{"compound": "the reaction cyclo[CCCHCHCHCH]* → cyclo[CCCCHCHCH]* + H* on Rh(211)", "method": "harmonic transition-state theory on r2SCAN+rVV10//rev-vdW-DF2", "remark": "the same calculation in rev-vdW-DF2 missed its lab check on barriers; the slab's lower magnetic state isn't used", "log10 of the forward rate constant in s⁻¹ (200 °C)": 5.1, "log10 of the forward rate constant in s⁻¹ (300 °C)": 6.6, "log10 of the forward rate constant in s⁻¹ (400 °C)": 7.6, "log10 of the backward rate constant in s⁻¹ (300 °C, per site at unit coverages)": 6.9}
{"compound": "non-crystalline In–Ga–Zn oxide with [In]:[Ga]:[Zn] = 4:1:1", "system": "O atom (bonded to 2 In and 1 Ga; to 3 In and 1 Ga without the defect; 2.30 Å from the defect) at interstitial H (charge -1; as H on metal; nearest metals In at 1.8 Å, In at 2.0 Å, In at 2.9 Å, In at 3.0 Å and Ga at 3.0 Å)", "method": "LAK on r2SCAN geometries", "remark": "such values missed their lab check; a learned potential made the glass; usually not the lowest form at this charge", "quadrupole coupling C_Q of ¹⁷O [MHz]": 5.34}
{"compound": "HfO2 in the tetragonal P42/nmc structure with Sr replacing 6.25% of the cations, charge-balanced by vacancies on 3.12% of the O sites", "system": "in-plane lattice fixed to the polar phase's (111) plane at 0% biaxial strain, most stable orientation of this phase, one Hf30Sr2O62 special quasirandom structure", "method": "r2SCAN+rVV10", "remark": "not checked against measurements; the tetragonal cell is distorted, and is tetragonal only on average", "mean optical permittivity": 4.63}
{"compound": "CaSb2", "space_group": "P21/m", "system": "r2SCAN-relaxed structure, b < a < c", "method": "LAK", "remark": "without dispersion, so weakly bound layers or chains may lie too far apart", "product ρλ of resistivity and mean free path (constant mean free path, from the conductivity's mean over directions) [×10⁻¹⁶ Ω m²]": 77.0}
{"compound": "reaction in which HF cleaves the Zr–N bond of Zr(OH)3-NH2, a model fragment of an oxidised zirconium nitride surface, in an aqueous medium", "system": "pathway with the entering group first bound to the metal, at 1 M etchant with 3 more explicit waters", "method": "PBE0-D3(BJ)/SMD//B3LYP-D4", "remark": "this method missed its lab check; the metal has fewer neighbors than in many solids, so may react far more easily than its film; the metal may hold too few waters; ωB97M-V's barriers on metals are below measured ones", "Gibbs energy barrier at 25 °C (largest rise from the reactants or any minimum reached first) [kJ/mol]": 44.8, "log10 of the Eyring rate per bond in s⁻¹ (25 °C, 1 mol/L of etchant)": 4.9}
{"compound": "Si(100)-(2×1), with one OH and one H on each dimer, and every OH on the same side of the row", "system": "reaction Si-H* + aniline → Si-NHPh* + H2, 1.18 nm² cell", "method": "r2SCAN+rVV10", "remark": "this method missed its lab check on barriers", "activation barrier (from the adsorbed state) [eV]": 1.85, "transition-state energy (relative to the separated reactants) [eV]": 1.09}
{"compound": "clean W(110)", "system": "S atom (bonded to 3 W of the surface) of reacted thiophene (split into C4H4 (on W) and S (on W)), θ = 0.88 nm⁻²", "method": "RPBE ΔSCF on r2SCAN+rVV10 geometries", "remark": "its lab check passed, but had no case like this; other products may be lower", "core-level S 2p3/2 binding energy (from the Fermi level, calibrated to one measured line) [eV]": 161.71}
{"compound": "monoclinic HfO2", "space_group": "P21/c", "system": "Ru_i center, charge -1, spin 1/2, about C1 symmetry, nucleus: Hf with 7 O at 2.06 to 2.32 Å and 1 Ru at 2.68 Å, 2.68 Å from the atom with the most spin", "method": "DD-PBE0 on HSE06 geometries", "remark": "this charge is never the stable one", "net spin on the atom (in its Voronoi cell) [electrons]": 0.015}
{"compound": "O vacancy near the interface of amorphous Al2O3 on bixbyite In2O3(001)", "system": "layer: amorphous Al2O3, distance from interface 1: 0.1 Å, bonded atoms: 2 Al + 2 In", "method": "TASK", "remark": "one site in one model; a metastable level in HSE06; a nearby site is lower; a lower state of another sort isn't counted; includes a wider rearrangement of the stack; not converged with the cell's size; a lower structure may be missing; the same calculation in HSE06 missed its lab check", "transition level above valence band of bixbyite In2O3 (+2/+1) [eV]": 2.42}
{"compound": "In2O3 in the amorphous state", "system": "O atom (bonded to 4 In at 2.09 to 2.36 Å), no defects, quench #1", "method": "DFT-r2SCAN", "remark": "such values missed their lab check; a learned potential made the glass", "quadrupole coupling C_Q of ¹⁷O [MHz]": -2.06, "field-gradient asymmetry η": 0.75}
{"compound": "amorphous InGaZnO4 (cooled at 3 K/ps)", "system": "Ga atom (bonded to 4 O; 3.10 Å from the defect) at an O vacancy (charge +2; the missing O was bonded to 1 In, 1 Ga and 2 Zn; nearest metals Zn at 2.1 Å, Zn at 2.3 Å, In at 2.5 Å, Zn at 3.0 Å and Ga at 3.1 Å)", "method": "LAK on r2SCAN geometries", "remark": "such values missed their lab check; a learned potential made the glass; includes a lasting rearrangement of the glass", "quadrupole coupling C_Q of ⁷¹Ga [MHz]": -21.4}
{"compound": "amorphous Si2N2O with 1.7 NH2, 3.4 OH and 3.4 NH per nm²", "system": "reaction Hf(NMe2)4 → HfC8H24N4(H)* (in which the surface's O-H bond parts, with what it took from the surface in brackets; Hf(NMe2)4 = tetrakis(dimethylamido)hafnium), 1.18 nm² cell, gas at 10 Pa", "method": "transition-state theory on ωB97M-V//r2SCAN+rVV10", "remark": "r2SCAN+rVV10 missed its lab check on sticking probabilities; crowded by its periodic images; from a constrained structure, not a true saddle; its edge-sharing tetrahedra may be unusually reactive; one patch of a glass that a learned potential made; the adsorbed molecule has a nearly broken bond; the product can fall back, so it assumes a further step that takes 1 s; the slab has a lower form; with estimated vibrations", "log10 of the net rate per site in s⁻¹, ignoring competing reactions (150 °C)": -0.9, "log10 of the net rate per site in s⁻¹, ignoring competing reactions (250 °C)": -4.8, "log10 of the net rate per site in s⁻¹, ignoring competing reactions (350 °C)": -7.5, "log10 of the net rate per site in s⁻¹, ignoring competing reactions (450 °C)": -9.4}
{"compound": "(0001)-oriented 4H-SiC whose topmost Si atoms each carry one chemisorbed H", "system": "reaction Si-H* + MoOCl4 → Si-Cl* + MoHOCl3, 0.98 nm² surface unit cell", "method": "HSE06-D3(BJ)//r2SCAN+rVV10", "remark": "not checked against measurements; on the hexagonally stacked one of this polytype's two terraces", "reaction energy (from the separated reactants to the adsorbed products) [eV]": -1.11, "reaction energy (from the separated reactants to the separated products) [eV]": -0.57, "desorption energy of the gaseous product [eV]": 0.54}
{"compound": "ZnO", "system": "V_O–V_Zn, charge +1, spin 1/2, about C1 symmetry, nucleus: Zn with 4 O at 1.93 to 2.00 Å, 2.0 Å from the atom with the most spin, the higher in isotropic coupling's size of 2 such", "method": "r2SCAN on HSE06 geometries", "remark": "the isotropic part lacks core polarization", "isotropic ⁶⁷Zn hyperfine coupling a [MHz]": -18.3, "axial ⁶⁷Zn hyperfine coupling b (A∥ = a + 2b) [MHz]": 2.74}
{"compound": "clean 2×1-reconstructed Si(001) surface with one As atom at the nearest like surface site to which the reaction site is not bonded", "system": "reaction PH3(g) → PH2* + H* (dissociative adsorption) at the two atoms of one dimer (bare Si and bare Si), surface cell area 2.36 nm²", "method": "RPBE//r2SCAN+rVV10", "remark": "not checked against measurements; the adsorbed state is at another site", "adsorption energy before reaction (negative if bound) [eV]": -0.73}
{"compound": "ZrSi2", "space_group": "Cmcm", "system": "randomly placed Zr atoms on Si sites, 5.9 per 100 lattice sites, or 9% of the Si sites", "method": "DFT-PBEsol", "remark": "the lattice partly rebuilt itself on relaxing", "typical distance from Zr to the nearest Zr [Å]": 2.97, "typical distance from Zr to the nearest Si [Å]": 2.67, "typical distance from Si to the nearest Si [Å]": 2.46}